formula & symmetry & case & theory & remark & result \\
\hline
SiI(ads) + H(ads) → HI(ads) + Si(ads) on Si-terminated TaSi$_{2}$(10-12) & - & - & rev-vdW-DF2 & this method missed its lab check; the saddle is mainly another motion than the bond's breaking & E$_{a}$ relative to separately adsorbed reactants 1.82 eV \\
Co & Fm-3m & Ti on Co's site & RPBE & this method missed its lab check & V$_{rel}$ 3.8 Å3; biaxial strain coefficient of the formation energy, (111) plane, tensile strain positive -65 meV/%; strain derivative of the defect formation energy under uniaxial tension along [100] -12 meV/% \\
θ-TaN(0001), with a full layer of NH in the places of the next N & - & reaction N-H* + HfCl4 → N-HfCl3* + HCl (first ligand exchange), cell cross-section 0.89 nm² parallel to the surface & transition-state theory on rev-vdW-DF2//r²SCAN+rVV10 & r2SCAN+rVV10 missed its lab check on barriers; its electronic state is in doubt & log10(k/s⁻¹) from the adsorbed state at 100 °C 9.2; log10(k/s⁻¹) from the adsorbed state at 200 °C 10.0; log10(k/s⁻¹) from the adsorbed state at 300 °C 10.6; log10(k/s⁻¹) from the adsorbed state at 400 °C 10.9 \\
amorphous InGaZnO4 of low density (4.75 g/cm³) & - & Ga atom (bonded to 4 O; 3.61 Å from the defect) at an O vacancy (charge 0; the missing O was bonded to 1 In and 2 Zn; nearest metals In at 2.0 Å, Zn at 2.2 Å, Zn at 2.6 Å, Ga at 3.1 Å and Ga at 3.3 Å) & r2SCAN meta-GGA & such values missed their lab check; a learned potential made the glass; includes a lasting rearrangement of the glass & quadrupole interaction constant C_Q of the ⁷¹Ga nucleus 19.2 MHz; EFG asymmetry parameter η 0.68 \\
FeCl$_{2}$(CO)⁺ + CO + 2e⁻ channel in electron ionization of gas-phase FeCl$_{2}$(CO)$_{2}$ & - & - & ωB97M-V//ωB97X-D3(BJ) & not checked against measurements & thermochemical threshold E$_{th}$(0 K) 10.15 eV \\
zincblende cadmium(II) sulfide & - & Ti interstitial & r2SCAN meta-GGA & the spin is unsure; a lower state may be missing & number of singly occupied orbitals in the +4 charge state 0.0; number of singly occupied orbitals in the +3 charge state 1; number of singly occupied orbitals in the +2 charge state 2; μ_Ti in the PAW sphere at defect charge state q = +3 0.88 Bohr magnetons; μ_Ti in the PAW sphere at defect charge state q = +2 1.57 Bohr magnetons \\
tetragonal (P42/nmc) ZrO$_{2}$ doped with 6.25 at.% Si (cation basis) & - & epitaxial constraint: polar phase (001), biaxial strain +2%, orientation of lowest energy for this phase, 1 SQS, Zr$_{30}$Si$_{2}$O$_{64}$ & r²SCAN+rVV10 & not checked against measurements; the tetragonal cell is distorted, and is tetragonal only on average & minimum pseudocubic lattice parameter 5.009 Å; b$_{pc}$ (a$_{pc}$ ≤ b$_{pc}$ ≤ c$_{pc}$) 5.150 Å; longest edge of the pseudocubic cell 5.412 Å \\
the gas-phase reaction Al(EtCp)Cl2 → Al(cyclo[C(CH2)CHCHCHCH])Cl2 + CH3 & - & - & a collision-limit estimate on ωB97M-V//PBE0-D3(BJ) with Lindemann falloff & not checked against measurements & log10 of the upper-bound first-order rate constant (s⁻¹) at 300 °C under 100 Pa of N$_{2}$ -12.0 \\
zincblende indium(III) arsenide & - & Mn interstitial & r²SCAN+rVV10 & - & d$_{min}$(Mn–As), q = +2 2.60 Å \\
periclase (magnesia) & - & Ga replacing Mg & HSE06 hybrid DFT & a lower state may be missing; the host's gap may be too narrow; this method missed its lab check & (+1/-1) charge transition level above the VBM 5.68 eV; (+1/-1) charge transition level below the CBM 0.85 eV \\
gaseous SnI2 & - & name: tin diiodide & binary-encounter-Bethe (BEB) theory on Hartree-Fock orbitals with an ωB97M-V threshold & not checked against measurements & Maxwell-averaged electron ionisation rate coefficient ⟨σv⟩ at T$_{e}$ = 2 eV 1e-15 m³/s; Maxwell-averaged electron ionisation rate coefficient ⟨σv⟩ at T$_{e}$ = 3 eV 6.8e-15 m³/s; Maxwell-averaged electron ionisation rate coefficient ⟨σv⟩ at T$_{e}$ = 5 eV 3.6e-14 m³/s; Maxwell-averaged electron ionisation rate coefficient ⟨σv⟩ at T$_{e}$ = 10 eV 1.5e-13 m³/s \\
O-deficient site (V_O) with added H close to the a-HfO$_{2}$/a-InGa$_{3}$Zn$_{2}$O$_{8}$ interface & - & in the amorphous HfO$_{2}$, 1.0 Å away from interface 1 & HISS & one site in one model; one charge is only metastable; the passivant doesn't stay bonded at the defect; includes a wider rearrangement of the stack; the same calculation in HSE06 missed its lab check & (+3/+1) charge transition level above the a-InGa$_{3}$Zn$_{2}$O$_{8}$ VBM 4.17 eV \\
H2O adsorbed on a free monolayer of MoS2 & - & coverage 0.72 per nm², intact & ωB97M-V//r²SCAN+rVV10 & not checked against measurements & adsorption energy, defined as E(adsorbate/surface) − E(surface) − E(free adsorbate) -0.14 eV \\
attack of two HF molecules in water that cleaves the Si–O bond of Si(OSiH$_{3}$)F$_{2}$-OSiH$_{3}$ (a molecular model of SiO$_{2}$) & - & associative route in 1 M pre-associated etchant with 3 extra explicit solvent waters & PBE0-D3(BJ)/SMD//B3LYP-D4 & this method missed its lab check & ΔG of the reactant complex vs. separated reactants (25 °C) 35.1 kJ/mol; free energy of the Si–F bond-forming transition state TS1 relative to the isolated reactants at 25 °C 49.6 kJ/mol; ΔG for forming the first intermediate, an adduct, from the separate reactants at 25 °C 36.2 kJ/mol; Gibbs free energy change from the separated reactants to the second intermediate, an adduct, at 25 °C 45.4 kJ/mol; Gibbs free energy of TS3 (Si-O bond cleavage) relative to the separated reactants at 25 °C 56.2 kJ/mol; ΔG of the product complex vs. separated reactants (25 °C) 18.4 kJ/mol \\
clean Cu(111) vs. SiOCH modelled as methylated a-SiO$_{2}$ with 2.8 Si-CH$_{3}$/nm² and 1.4 OH/nm² & - & initial uptake of TiBr4 with no inhibitor, precursor partial pressure 10 Pa & transition-state theory on r²SCAN+rVV10 (no better than guessing on published processes) & this method missed its lab check on sticking probabilities; first steps on ideal surfaces, not a film's selectivity; one patch of a glass that a learned potential made; the slab may have a lower form; this approach missed its lab check on selectivity; uptake on Cu(111) is rough & log10(R_Cu(111)/R_SiOCH) for uptake at 250 °C 4.0 \\
amorphous Ta$_{2}$O$_{5}$ with 4.7 OH per 100 Å² of surface & - & tetrakis(dimethylamido)hafnium adsorbed on a full inhibitor layer of butylphosphonic acid (bound by BuPO3H2 + OH* → PC4H10O3* + H2O; 4.7 per nm²), less one molecule per cell,, surface cell area 1.27 nm², p = 10 Pa & transition-state theory on r²SCAN+rVV10 & not checked against measurements; one patch of a glass that a learned potential made; the reference layer relaxed to a lower form; the slab has a lower form; with estimated vibrations & log10 of the equilibrium site occupancy (fraction of sites) by the intact molecule at 250 °C, neglecting reactions -7.4 \\